DFT results

amorphous indium gallium oxide (3:1 In:Ga) with one O replaced by N, site: O, original coordination: 3 In (2.14, 2.19, 2.28 Å), Fermi level: CBM, reference states: ½N2 and ½O2 by HISS (remark: a learned potential made the glass; not checked against measurements, and a related check on crystals missed; one site in one model) => E^f (q = +1) 5.24 eV, E^f (q = -1) 4.05 eV
cubic C [Fd-3m], (Vac_C + B_C) complex, lowest-energy structure taken separately for each charge by DD-r2SCAN => defect relaxation volume for q = 0 1.8 Å^3, (dE_f/dε_∥)_min over orientations, (001) biaxial strain, tension positive, q = 0 -130 meV/%, upper bound over defect orientations of the formation energy change per unit tensile biaxial strain in the (001) plane, defect charge 0 -74 meV/%, lowest slope of formation energy vs. tensile strain among defect orientations, uniaxial stress along [110], charge 0 -130 meV/%, highest slope of formation energy vs. tensile strain among defect orientations, uniaxial stress along [110], charge 0 1 meV/%
single rhodium adatom on rhodium (111) with silver on a quarter of the top-layer lattice sites by DFT (PBEsol) (remark: the same calculation in r2SCAN+rVV10 missed its lab check on metal adatoms; functionals disagree on its spin; the added element's arrangement is assumed) => E_ad, free-atom reference (negative for exothermic adsorption) -5.152 eV
gas-phase dissociation SnMe2(OMe)⁺ → SnMe2⁺ + OCH3 by ωB97M-V//ωB97X-D3(BJ) (remark: not checked against measurements) => dissociation energy D_0 3.33 eV
hexagonal SiC [P6_3mc], prism-plane stacking fault with (11-20) fault plane, 1/2[1-101] translation across the fault plane by PBEsol on r2SCAN geometries (remark: not checked against measurements) => planar fault energy 1358 mJ/m²
CO2 adsorbed on hydroxylated α-Al2O3(0001) with 15.3 × 10¹⁴ bridging OH per cm², associative (non-dissociative) adsorption at 0.73 nm⁻² by RPBE-D3//r2SCAN+rVV10 (remark: not checked against measurements) => ΔE_ads (negative means binding) -0.38 eV
tetragonal Ga2Cd2Sr [I4/mmm], at the r2SCAN equilibrium geometry by hybrid DFT (HSE06) => specific Sharvin conductance, (001) plane 0.594 ×10¹⁵ S/m², specific Sharvin conductance, (100) plane 0.453 ×10¹⁵ S/m², specific Sharvin conductance, (110) plane 0.458 ×10¹⁵ S/m², specific Sharvin conductance, (101) plane 0.484 ×10¹⁵ S/m², specific Sharvin conductance, (111) plane 0.470 ×10¹⁵ S/m²
one adsorbed Mg atom on an Ru(0001) substrate by RPBE (remark: the same calculation in r2SCAN+rVV10 missed its lab check on barriers) => lowest-barrier direction's hop activation energy 0.057 eV
hydroxylated m-HfO2(-111) surface with terminal OH, bridging OH and H2O coverages of 2.3, 2.3 and 2.3 nm⁻², O atom (in CHO2; bonded to C; accepting 3 H bonds from O) of reacted HCOOH (split into CHO2 (on Hf) and H (on O)), adsorption density 0.76 nm⁻² by r2SCAN ΔSCF on r2SCAN+rVV10 geometries (remark: its lab check passed, but had no case like this; other products may be lower) => binding energy E_b of the oxygen 1s level with respect to the vacuum level of the surface without adsorbates (calibrated to one measured line) 536.90 eV, ΔBE(O 1s) vs. the substrate peak 2.16 eV, initial-state O 1s chemical shift referenced to the substrate signal 0.91 eV, final-state relaxation term in BE(O 1s) − BE(substrate O 1s) 1.25 eV
gas-phase dissociation Al(NEt2)2⁻ → Al(NEt2) + NEt2⁻ by ωB97M-V//ωB97X-D3(BJ) (remark: not checked against measurements) => dissociation energy D_0 2.42 eV
adlayer of TiCp on N/Ti-terminated TiN(100), cell cross-section 1.34 nm^2 by RPBE//rev-vdW-DF2 (remark: not checked against measurements) => ΔE_f per adsorbate at 0.7 nm^-2 vs. Ti(s), CH4(g), H2(g), mean 6.34 eV, ΔE_f per adsorbate at 2.2 nm^-2 vs. Ti(s), CH4(g), H2(g), mean 5.89 eV, ΔE_f per adsorbate at 3.7 nm^-2 vs. Ti(s), CH4(g), H2(g), mean 6.30 eV, ΔE_f per adsorbate at 5.2 nm^-2 vs. Ti(s), CH4(g), H2(g), mean 7.18 eV
O vacancy in a stack of monoclinic HfO2(001) sandwiched between TaC(001) electrodes, in monoclinic HfO2, 4.7 Å from the outermost electrode layer at interface 2, site with 3 Hf nearest neighbours, areal density 7.5×10¹³ cm⁻² by hybrid DFT (HSE06) (remark: one site in one model; not checked against measurements) => defect formation energy for electrons exchanged with the electrode Fermi level, with respect to O2 molecules 5.78 eV, energy cost of moving oxygen from this site to an interstitial site deep in the electrode (negative when favourable) 7.27 eV, scavenging energy for moving this site's O into an existing C vacancy in the electrode (negative = favourable) 3.49 eV, reaction energy for moving this site's oxygen atom to the nearer interface (negative = exothermic) 1.14 eV
amorphous InGaZnO4 with 6.9 OH groups/nm², C atom (in C10H31N5Ta; bonded to 3 H and N; one of 10 alike) of reacted Ta(NMe2)5 (turned into C10H31N5Ta (with H from the slab, on Ga and O)), adsorption density 0.86 nm⁻² by HSE06 ΔSCF on r2SCAN+rVV10 geometries (remark: its lab check passed, but had no case like this; one small patch, and a learned potential made the glass; the surface is metastable, as it has a lower form; other products may be lower) => binding energy E_b of the carbon 1s level with respect to the vacuum level of the surface without adsorbates (calibrated to one measured line) 290.70 eV
dmap adsorbed on Al-terminated θ-CuAl2(001), dmap: 1-dimethylamino-2-propoxide by rev-vdW-DF2 => minimum adsorbate–surface O–Al distance 1.86 Å, minimum adsorbate–surface N–Al distance 2.21 Å, length of the C–C bond in the adsorbed state 1.52 Å, C–O bond length in the adsorbate 1.45 Å, maximum C–N bond distance in the adsorbate 1.49 Å
[Cd(C2H2N3)(H2O)5]⁺(aq), octahedral, singlet, ligand bound by 1 ring N; ligand, in any protonation state: 1,2,4-triazole by B3LYP-D4/C-PCM with 12 explicit outer waters => average Cd–N(ring) bond length 2.229 Å, mean Cd–O(water) bond distance 2.395 Å, number of hydrogen bonds donated to outer-sphere water molecules 9, total number of HBs accepted from the outer solvating waters 6
amorphous InGaZnO_x (In/Ga/Zn molar ratio 1/1/2), O atom (neighbours Ga at 1.90 Å (which has 4 O), Ga at 1.90 Å (4 O), Ga at 2.04 Å (4 O); 2.67 Å from the defect) at an O vacancy holding one H (charge -1; as H on metal; the missing O was bonded to 2 Ga and 1 Zn; nearest metals In at 1.8 Å, Zn at 2.1 Å, Ga at 2.7 Å, In at 3.0 Å and Ga at 3.1 Å) by r2SCAN ΔSCF (remark: not checked against measurements; a learned potential made the glass; it may ionize in a larger cell; metals trap two of the electrons, and in HSE06 such forms are almost never as stable as charge +1; without the cell's charged background, about 0.2 eV higher per unit of positive charge) => ΔBE(O 1s) relative to the O mean in the defect-free film 0.40 eV
V(CF3)Cl2 + Cl⁺ + 2e⁻ channel in the electron ionization of gas-phase V(CF3)Cl3 by r2SCAN-D4//ωB97X-D3(BJ) (remark: not checked against measurements) => thermochemical reaction threshold ΔE(0 K) 16.72 eV
gaseous OsF3, name: osmium trifluoride by ωB97M-V//ωB97X-D3(BJ) => ground-state multiplicity 4
reaction Al(C2H5)3* + CoCl2* → Al(C2H5)3Cl* + CoCl* on the Al/Co-terminated CoAl(110) surface by harmonic transition-state theory on RPBE//rev-vdW-DF2 (remark: the program warned about an electronic state; only an estimate, as no saddle converged) => log10 of the reverse rate constant in s⁻¹ at 300 °C, per site at unit coverages 13.1
gas-phase reaction BMe2(NiPr2) → BMe2 + NiPr2 by PBE0-D3(BJ) => d(B-N) to the leaving ligand in the reactant 1.407 Å, summed Wiberg-Mayer bond order to the departing ligand 1.36, relaxed force constant (1/compliance constant) of the scissile bond 603 N/m, Σq_Bader over the atoms of the leaving ligand, reactant state -0.71 e, vertical electronic dissociation energy (unrelaxed fragments) 536 kJ mol⁻¹
dissociation of an isolated MoBr3 molecule into MoBr2 and Br⁻ upon capture of a free electron by B2GP-PLYP-D3(BJ)//ωB97X-D3(BJ) (remark: not checked against measurements) => thermochemical reaction threshold ΔE(0 K) 0.19 eV
MgSiO3 glass, reaction Si-O + HF → Si-F + H-O of one molecule with one Si-O bond, one scissile bond (1.65 Å, chosen for a low TS), attacked Si center bound to 4 O, leaving-group O to 1 Si and 2 Mg at 93° and 113° to the scissile bond by rev-vdW-DF2 on r2SCAN+rVV10 geometries (remark: the same calculation in r2SCAN+rVV10 missed its lab check on reaction energies; a learned potential made the glass; other bonds change too; the search is unsure in glasses with a metal; the molecule splits at another bond first) => overall reaction energy from the free gas molecule and guest-free glass to the product (negative if downhill) -0.54 eV
cubic Cu [Fm-3m], free-standing (100) slab, 0.18 nm thick,, 1-atom-thick layer by DFT (r2SCAN) (remark: this method missed its lab check on elements' work functions) => Φ 4.98 eV
the reaction C2H4* → 2 CH2* on Sc/Si-terminated ScSi(010) (axes c < a < b) by rev-vdW-DF2 (remark: this method missed its lab check; the program warned about an electronic state) => transition-state energy relative to the adsorbed reactant 1.90 eV, transition-state energy relative to the gas-phase reactant 0.99 eV
Si40O70 model of amorphous SiOₓ with x = 1.75, reaction Si-O + NH3 → Si-NH2 + H-O of one molecule with one Si-O bond, single typical site: bond length 1.61 Å, Si under attack with 4 O neighbors, departing O with 2 Si neighbors and a bond angle of 142° by transition-state theory on r2SCAN+rVV10 (remark: not checked against measurements; the glass is a bond-switching model; other bonds change too; may be several orders of magnitude too high; rough, as the saddle's unstable mode wasn't resolved; no tunnelling or back reaction) => common logarithm of the rate per bond in s⁻¹ at sorption equilibrium with 1 bar of gas at 25 °C -23.3
C6H6 on Mo(111), cell cross-section 1.55 nm^2 by rev-vdW-DF2 (remark: not checked against measurements; a forced packing, past saturation) => integral adsorption energy per adsorbate at 3.2 nm⁻² (negative if bound) -1.07 eV
isolated Cu⁰–I⁰ atom pair, lowest potential curve found, separated-atom asymptote set to zero by scalar-relativistic Hartree-Fock (remark: not checked against measurements) => interaction energy at a separation of 2.2 Å -1.454 eV
α-SiO2(0001) (quartz) with 9.7 geminal Si–OH groups per nm², C atom (in C11H25HfN3; bonded to 3 H and N; 3.0 Å above the adsorbate-free surface's top heavy atom; one of 5 alike) of reacted HfCp(NMe2)3 (turned into C11H25HfN3 (with H2 from the slab, on O)), adsorption density 0.70 nm⁻² by HSE06 ΔSCF on r2SCAN+rVV10 geometries (remark: not checked against measurements; other products may be lower) => BE(C 1s) − BE(C 1s of C bound to 3 H and one N in gas-phase HfCp(NMe2)3) 1.13 eV
V_O near the SiO2/Si(110) interface, z = 5.5 Å into a-SiO2 (z = 0 at interface 2), bonding neighbors: 2 Si by hybrid DFT (HSE06) (remark: one site in one model; this method missed its lab check) => one third of the trace of the 29Si hyperfine tensor A, atom with the most spin, charge state +1 -1135.8 MHz
cubic ordered In0.75Al0.25As [P-43m], Ta_i, ordered alloy by DD-RSH-CAM (remark: this charge state isn't settled) => nearest-neighbour distance d_NN of Ta (neighbour: Al), charge +1 2.79 Å
the gas-phase ion-pair formation e⁻ + GeMe2Et → GeMeEt⁺ + CH3⁻ + e⁻ by r2SCAN-D4//ωB97X-D3(BJ) (remark: not checked against measurements) => thermochemical reaction threshold ΔE(0 K) 9.75 eV
amorphous In-Zn mixed oxide with a molar In-to-Zn ratio of 1:2, O atom (neighbours Zn at 1.90 Å (which has 4 O), Zn at 1.91 Å (4 O), Zn at 1.93 Å (3 O); 3.62 Å from the defect) at an O vacancy holding one H (charge -1; as H on metal; the missing O was bonded to 1 In and 3 Zn; nearest metals In at 1.9 Å, Zn at 1.9 Å, Zn at 2.3 Å, Zn at 2.4 Å and Zn at 3.6 Å) by HSE06 ΔSCF on r2SCAN geometries (remark: not checked against measurements; a learned potential made the glass; it may ionize in a larger cell; metals trap two of the electrons, and in HSE06 such forms are almost never as stable as charge +1; without the cell's charged background, about 0.2 eV higher per unit of positive charge) => ΔBE(O 1s) relative to the O mean in the defect-free film -1.13 eV